Within DFT-HSE06, KAgHfF6 [P312] is found to have a m<sub>e</sub>* of 0.70 mₑ.

ScSi<sub>2</sub>NbO<sub>8</sub> [I-4m2] was studied in DFT-r2SCAN, where its m<sub>e</sub>* equals 2.10 mₑ.

Within DFT-HSE06, AgGaGeSe<sub>4</sub> [I-4] is found to have a m<sub>e</sub>* of 0.19 mₑ.

AlAuIn2P2Sb2 [P1, no. 1] was studied in r2SCAN+rVV10, where its m<sub>e</sub>* equals 0.12 mₑ.

Within DFT-r2SCAN, Ba2HfS2Te2 [I4/mmm] is found to have a m<sub>e</sub>* of 0.29 mₑ.

Within TASK, B<sub>4</sub>CO<sub>4</sub> [I-4] is found to have a m<sub>e</sub>* of 0.53 mₑ.

KRhS<sub>2</sub> [R-3m] was studied in DFT-r2SCAN (remark: doubtful: the gap is so narrow that the bands may be inverted), where its m<sub>e</sub>* equals 0.40 mₑ.

Within DFT-r2SCAN, AgNaSn2Br6 [R3] is found to have a m<sub>e</sub>* of 0.80 mₑ.

Within DFT-r2SCAN, BaSr<sub>2</sub>O<sub>3</sub> [P-3m1] is found to have a m<sub>e</sub>* of 0.54 mₑ.

FrNa<sub>2</sub>TaO<sub>4</sub> [I-42m] was studied in HISS, where its m<sub>e</sub>* equals 0.49 mₑ.

Li<sub>5</sub>GaO<sub>4</sub> [P2/m] was studied in DFT-r2SCAN, where its m<sub>e</sub>* equals 0.57 mₑ.

TaSbV<sub>2</sub>O<sub>10</sub> [Amm2] was studied in DFT-PBEsol, where its m<sub>e</sub>* equals 1.99 mₑ.

Within DFT-r2SCAN, Cs<sub>2</sub>Pt<sub>3</sub>Te<sub>4</sub> [Fmmm] is found to have a m<sub>e</sub>* of 0.63 mₑ.

MgZnGeS4 [I-4] was studied in DFT-PBEsol, where its m<sub>e</sub>* equals 0.27 mₑ.

Within mBJ, Ti<sub>3</sub>Pt<sub>3</sub>Ge<sub>2</sub>C [I-4m2] is found to have a m<sub>e</sub>* of 0.46 mₑ.

MgGePN [I212121] was studied in DFT-r2SCAN, where its m<sub>e</sub>* equals 0.18 mₑ.

Within r2SCAN+D3(BJ), trigonal K<sub>2</sub>SiH<sub>6</sub> is found to have a m<sub>e</sub>* of 0.44 mₑ.

RbCdYBr<sub>3</sub>Cl<sub>3</sub> [P1] was studied in DFT-r2SCAN, where its m<sub>e</sub>* equals 0.69 mₑ.

Sr<sub>2</sub>TiGeO<sub>6</sub> [Fm-3m] was studied in DFT (LDA) (remark: doubtful), where its m<sub>e</sub>* equals 1.40 mₑ.

Within DFT-r2SCAN, Li<sub>3</sub>Nb<sub>3</sub>FeOs<sub>2</sub>Sn<sub>3</sub> [Imm2] (remark: doubtful) is found to have a m<sub>e</sub>* of 0.39 mₑ.

RbRhS<sub>2</sub> [P-3m1] was studied in r2SCAN+D3(BJ)-ATM, where its m<sub>e</sub>* equals 0.46 mₑ.

Ge<sub>2</sub>TiF<sub>8</sub> [C2/m] was studied in TASK (remark: doubtful), where its m<sub>e</sub>* equals 8.35 mₑ.

Within LMBJ, CsMgAs [P4/nmm] is found to have a m<sub>e</sub>* of 0.41 mₑ.

OsBiSb [Pmn2<sub>1</sub>] was studied in TASK (remark: doubtful), where its m<sub>e</sub>* equals 0.66 mₑ.

SrMg<sub>2</sub>H<sub>6</sub> [P-31m] was studied in vdW-DF-C09, where its m<sub>e</sub>* equals 0.44 mₑ.

Na2LaBiTeS3 [Pm] was studied in DFT-PBEsol (remark: doubtful), where its m<sub>e</sub>* equals 0.31 mₑ.

Within DFT-PBEsol, CsTl2TaO4 [Cm] is found to have a m<sub>e</sub>* of 0.85 mₑ.

Sn3SSe5 [P3m1] was studied in optB88-vdW, where its m<sub>e</sub>* equals 0.30 mₑ.

RbHgBiCl<sub>6</sub> [P312] was studied in DFT-PBEsol, where its m<sub>e</sub>* equals 1.01 mₑ.

MgCu<sub>2</sub>GeTe<sub>4</sub> [I-42m] was studied in DFT-HSE06 (remark: doubtful), where its m<sub>e</sub>* equals 0.29 mₑ.

Within DFT-r2SCAN, Sb<sub>2</sub>Te<sub>5</sub> [Fdd2] is found to have a m<sub>e</sub>* of 0.50 mₑ.

Cd<sub>3</sub>HgF<sub>8</sub> [Pm] was studied in PBEsol+D3(BJ), where its m<sub>e</sub>* equals 0.30 mₑ.